Computed values

Ga5As3Sb2 (space group Cm) / PBEsol / V/N 24.9 Å3/atom
BaCd2PAs (space group P4mm) / r2SCAN / ΔH_f -0.64 eV/atom